{"formula": "NaMoO2", "sg": "R-3m", "xc": "r2SCAN+rVV10", "net moment [μB/atom]": 0.00}
{"formula": "LiLuO2", "sg": "Pnma", "xc": "DFT-HSE06", "net moment [μB/atom]": 0.00}
{"formula": "ThUB8", "sg": "Cmmm", "xc": "DFT-PBE", "largest atomic moment [μB]": 1.33, "magnetisation [T]": 0.00, "size of the spin polarisation at Fermi level [%]": 0.0, "lead of parallel spins over the best other order [meV per magnetic atom]": -16}
{"formula": "PaOBrF2", "sg": "Pnma", "xc": "r2SCAN+rVV10", "net moment [μB/atom]": 0.00}
{"formula": "HfTi2Cr3Ge3", "sg": "Pnma", "xc": "DFT-r2SCAN", "largest atomic moment [μB]": 2.78, "magnetisation [T]": 0.00, "size of the spin polarisation at Fermi level [%]": 0.0}
{"formula": "Ra2IrO5", "sg": "P4/mmm", "xc": "DFT-r2SCAN", "net moment [μB/atom]": 0.00}
{"formula": "Ce2FeGa6", "sg": "Fm-3m", "xc": "DFT-r2SCAN", "net moment [μB/atom]": 0.06}
{"formula": "LiRuAs", "sg": "P4/nmm", "xc": "DFT-r2SCAN", "net moment [μB/atom]": 0.00}
{"formula": "Mg4Hg2CdF12", "sg": "P-31m", "xc": "DFT-r2SCAN", "energy of formation [eV/atom]": -3.06}
{"formula": "K2NiMnCl6", "sg": "P4/m", "case": "transition: Néel", "xc": "PBE+U linear response, mean field", "mean-field Néel temperature by linear response [K]": 240}
{"formula": "VSi2O2N2", "sg": "P-3m1", "xc": "r2SCAN+rVV10", "bulk modulus [GPa]": 110}
{"formula": "Fe5Sc3O12", "sg": "P1", "xc": "DFT-PBE", "volume [Å³/atom]": 10.9}